DFT results

With r²SCAN, we obtain for a free-standing 2D crystal of Pd5AlI2 an average DOS within approximately ±0.2 eV of the Fermi level of 0.300 states/eV per atom.
With PBEsol, we obtain for InGa3N2As2 in Pm (+1% strain along the [010] axis, no transverse cell relaxation) an average DOS within approximately ±0.2 eV of the Fermi level of 0.128 states/eV per atom.
Calculations on Mn3Co4 in R-3m with LDA yield an average DOS within approximately ±0.2 eV of the Fermi level of 1.557 states/eV per atom.
Calculations on WReS3Se in P3m1 with PBE+D3(BJ) yield an average DOS within approximately ±0.2 eV of the Fermi level of 0.480 states/eV per atom, a degree of spin polarisation around EF of 15.85 % and a highest spin moment of any atom of 0.415 μ_B.